DFT results

GeO₂ in I4/m was studied in PBEsol, where its crystallographic density D_x equals 5.04 g/cc and its formation energy with respect to competing phases equals 45 meV/atom. Measurements on GeO2 (tetragonal, P42/mnm) find a density of 6.239 g/cm³ (298 K). Within r2SCAN+rVV10, Hg₁₅Ag₈EuB₈Se₃₂ in P4̄ is found to have a crystallographic density D_x of 7.20 g/cc, a formation energy with respect to competing phases of 63 meV/atom, an E_coh of 2.96 eV atom⁻¹ and a density of states at the Fermi energy of 0.08 per eV per atom. Within r2SCAN, MgRe2N4 in Pnnm is found to have a crystallographic density D_x of 10.06 g/cc and an E_coh of 5.63 eV atom⁻¹. LaSrSbS₄ in Pnma was studied in r2SCAN+rVV10, where its crystallographic density D_x equals 4.52 g/cc, its formation energy with respect to competing phases equals 13 meV/atom and its E_coh equals 4.78 eV atom⁻¹. Within r2SCAN+rVV10, the barium bismuth oxide BaBi₂O₄ in C2/m is found to have a crystallographic density D_x of 7.80 g/cc, a formation energy with respect to competing phases of -11 meV/atom and an E_coh of 4.55 eV atom⁻¹. Au5Al6O12 in Amm2 was studied in r2SCAN, where its crystallographic density D_x equals 8.74 g/cc, its formation energy with respect to competing phases equals 48 meV/atom and its E_coh equals 5.30 eV atom⁻¹. Within r2SCAN+rVV10, Ga₃In₃Zn₄As₆Te₄ in P1 is found to have a crystallographic density D_x of 5.60 g/cc, a formation energy with respect to competing phases of 38 meV/atom and an E_coh of 3.02 eV atom⁻¹. Co3Ir in P63/mmc was studied in r2SCAN, where its crystallographic density D_x equals 13.00 g/cc, its formation energy with respect to competing phases equals 16 meV/atom, its E_coh equals 5.31 eV atom⁻¹ and its density of states at the Fermi energy equals 0.76 per eV per atom. the bismuth tantalum oxide BiTa₃O₉ in P3̄m1 was studied in r2SCAN, where its crystallographic density D_x equals 8.09 g/cc, its formation energy with respect to competing phases equals 79 meV/atom and its E_coh equals 6.69 eV atom⁻¹. Within r2SCAN, Mo₃Ti₃Te₂Se₅S₅ in Cm is found to have a crystallographic density D_x of 5.12 g/cc, a formation energy with respect to competing phases of 26 meV/atom, an E_coh of 4.51 eV atom⁻¹ and a density of states at the Fermi energy of 0.19 per eV per atom. the calcium palladium silicide Ca₂Pd₆Si in R3̄m was studied in r2SCAN, where its crystallographic density D_x equals 7.89 g/cc, its E_coh equals 4.49 eV atom⁻¹ and its density of states at the Fermi energy equals 0.205 per eV per atom. SrZrB₂O₆ in R3̄ was studied in r2SCAN, where its crystallographic density D_x equals 4.02 g/cc and its E_coh equals 6.86 eV atom⁻¹. Within r2SCAN+rVV10, the indium tantalum sulfide In₂Ta₃S₆ in R32 is found to have a crystallographic density D_x of 6.79 g/cc, a formation energy with respect to competing phases of 10 meV/atom, an E_coh of 5.51 eV atom⁻¹ and a density of states at the Fermi energy of 0.24 per eV per atom. the zinc uranium oxide ZnUO₄ in R3̄m was studied in PBEsol, where its crystallographic density D_x equals 8.89 g/cc and its formation energy with respect to competing phases equals 99 meV/atom. Within r2SCAN, Y2In4O9 in P63cm is found to have a crystallographic density D_x of 6.29 g/cc and an E_coh of 5.35 eV atom⁻¹. Within PBEsol, MgIn2Te4 in P-42m is found to have a crystallographic density D_x of 5.25 g/cc and a formation energy with respect to competing phases of -2 meV/atom. When MgIn2Te4 (β-Cu2HgI4 type, I-42m) is measured, the density is 5.39 g/cm³. Within r2SCAN, the lithium indium niobium oxide Li₁₃InNb₁₄O₂₈ in P3̄ is found to have a crystallographic density D_x of 5.82 g/cc, a formation energy with respect to competing phases of 78 meV/atom and an E_coh of 5.93 eV atom⁻¹. Within r2SCAN, Fe₂Ga intermetallic in I4/mmm is found to have a crystallographic density D_x of 8.09 g/cc, a formation energy with respect to competing phases of 21 meV/atom, an E_coh of 4.16 eV atom⁻¹ and a density of states at the Fermi energy of 0.30 per eV per atom. Within r2SCAN+rVV10, Zn₂Pd₄Rh₄CsAs₄ in P4/mmm is found to have a crystallographic density D_x of 8.66 g/cc, a formation energy with respect to competing phases of 49 meV/atom, an E_coh of 4.38 eV atom⁻¹ and a density of states at the Fermi energy of 0.40 per eV per atom. the nickel copper nitride Ni₃CuN in Pm3̄m (spin-unpolarized) was studied in r2SCAN, where its crystallographic density D_x equals 8.33 g/cc, its E_coh equals 4.54 eV atom⁻¹ and its density of states at the Fermi energy equals 1.121 per eV per atom. the copper aluminum fluoride CuAlF₆ in R3̄ was studied in r2SCAN+rVV10, where its crystallographic density D_x equals 4.10 g/cc, its formation energy with respect to competing phases equals 34 meV/atom and its E_coh equals 4.42 eV atom⁻¹. SnAl₂Se₂S₂ in C2/c was studied in PBEsol, where its crystallographic density D_x equals 3.98 g/cc and its formation energy with respect to competing phases equals 53 meV/atom. Within r2SCAN, the silver antimonide Ag₅Sb in Pmmn is found to have a crystallographic density D_x of 9.82 g/cc, a formation energy with respect to competing phases of 39 meV/atom, an E_coh of 2.78 eV atom⁻¹ and a density of states at the Fermi energy of 0.28 per eV per atom. Within r2SCAN+rVV10, PaO(BO3) in P-1 is found to have a crystallographic density D_x of 5.69 g/cc, a formation energy with respect to competing phases of 86 meV/atom and an E_coh of 7.35 eV atom⁻¹. the lithium magnesium vanadium oxide LiMgVO₄ in R3̄ was studied in r2SCAN+U, where its crystallographic density D_x equals 2.66 g/cc. Within r2SCAN+rVV10, the cesium lithium antimonide Cs₂Li₇Sb₃ in R3m is found to have a crystallographic density D_x of 3.47 g/cc, a formation energy with respect to competing phases of 56 meV/atom and an E_coh of 2.43 eV atom⁻¹. Within r2SCAN, Zr3MnPd12 in P4/mmm is found to have a crystallographic density D_x of 10.59 g/cc, a formation energy with respect to competing phases of -3 meV/atom, an E_coh of 5.09 eV atom⁻¹ and a density of states at the Fermi energy of 0.18 per eV per atom. the strontium indium phosphide SrIn₂P₂ in P6₃/mmc was studied in r2SCAN+rVV10, where its crystallographic density D_x equals 4.83 g/cc, its formation energy with respect to competing phases equals -72 meV/atom and its E_coh equals 3.65 eV atom⁻¹. Within r2SCAN, the gadolinium chromium molybdenum oxide Gd₂CrMo₂O₁₂ in Pba2 is found to have a crystallographic density D_x of 4.41 g/cc, a formation energy with respect to competing phases of 9 meV/atom and an E_coh of 5.96 eV atom⁻¹. Dy2CF2 in P-3m1 was studied in r2SCAN, where its crystallographic density D_x equals 8.55 g/cc and its formation energy with respect to competing phases equals -98 meV/atom. SnCa₄Se₂S₃ in R3̄m was studied in r2SCAN, where its crystallographic density D_x equals 3.59 g/cc, its formation energy with respect to competing phases equals 38 meV/atom and its E_coh equals 4.55 eV atom⁻¹. Ni₃Pt₁₃Cu₂ intermetallic in P3̄1m was studied in r2SCAN, where its crystallographic density D_x equals 18.26 g/cc, its formation energy with respect to competing phases equals 4 meV/atom, its E_coh equals 5.43 eV atom⁻¹ and its density of states at the Fermi energy equals 0.66 per eV per atom.